Simulation summary

Formula & Symmetry & System & Theory & Remark & Result \\
\hline
monoclinic HfO2 & P2_1/c, No. 14 & carbon on the oxygen site paired with magnesium on the hafnium site, charge 0, spin 1, on the O site with 3 Hf at a mean 2.08 Å, about C1 symmetry, nucleus: C with 1 O at 1.33 Å, 3 Hf at 2.34 to 2.74 Å and 1 Mg at 2.36 Å, part of the defect and with the most spin & r2SCAN on HSE06 geometries & the ground state is unsure; in a test radical the isotropic part was over 25% off the all-electron value & ¹³C isotropic hyperfine parameter a_iso 105 MHz; anisotropic ¹³C HFC A_aniso (A∥ = A_iso + 2A_aniso) -33.0 MHz \\
Cu3Al & Pmmn, No. 59 & unsupported (010) film with a thickness of 0.39 nm, made, with the a axis shorter than b, 3 atomic layers, both faces Al/Cu-terminated, 300 K, current along [001] & PBEsol on rescaled r2SCAN geometries & not checked against measurements & conductance per unit width in the ballistic limit 4.20 G₀/nm; ballistic conductance per unit cross-sectional area 0.846 ×10¹⁵ S/m²; ballistic G/A as a fraction of the bulk value 0.884; fraction of bulk conductivity at the same constant scattering time 0.731 \\